At the GGA-PBEsol level, ordered Hf₀.₂₅Zr₀.₂₅Ti₀.₅O₂ [No. 21] shows a calculated E_gap of 2.25 eV. According to PBE0@PBE, Ba₂LaTaO₆ [No. 148] (at 4 GPa) has a calculated E_gap of 6.12 eV.